compound & case & method & remark & result \\
\hline
hydrogen-terminated silicon (111) with one Si-H bond per top-layer atom & etch step (*Si)GeHCl2 + HF(g) + H2O(g) → *SiH + GeHCl2F(g) + H2O(g) (HF breaking the last Ge-Si back bond, with H2O as the proton's relay), cell area 1.15 nm² & HSE06-D3(BJ)//r²SCAN+rVV10 & its k-points omit Γ, so the gap may be too wide & vacuum-referenced energy of the slab's lowest unoccupied state after reaction and desorption of any volatile product -3.42 eV \\
dehydrated a-SiO2 surface carrying free OH groups (1.4 per nm²) alongside strained, exposed Si atoms & Cl atom (in C3H7Cl2Si; bonded to Si; accepting an H bond from O; one of 2 alike) of reacted Si(nPr)Cl3 (split into C3H7Cl2Si (on O) and Cl (on Si)), coverage 0.69 × 10¹⁴ cm⁻² & HSE06 ΔSCF on r²SCAN+rVV10 geometries & its lab check passed, but had no case like this; one small patch, and a learned potential made the glass; the surface is metastable, as it has a lower form; other products may be lower & Cl 2p3/2 binding energy (referenced to the vacuum level of the adsorbate-free surface, calibrated to one measured line) 205.73 eV \\
the reaction SiH2N(C(CH3)(NCH(CH3)2))(CH(CH3)2)* → iPr-amd* + SiH2* on Si-terminated CoSi2(111) & iPr-amd: N,N'-diisopropylacetamidinate & r²SCAN+rVV10//rev-vdW-DF2 & the same calculation in rev-vdW-DF2 missed its lab check & energy barrier for the surface reaction from the adsorbed initial state 0.66 eV \\
CoCp(CO)2 adsorbed on Si0.5Ge0.5(100)-(2×1), with one H on each dimer atom & intact molecule, surface coverage 0.82 nm^-2 & r²SCAN+rVV10 & one random arrangement of the alloy & net QTAIM charge of the adsorbate -0.02 e; vacuum level shift upon adsorption -0.15 eV \\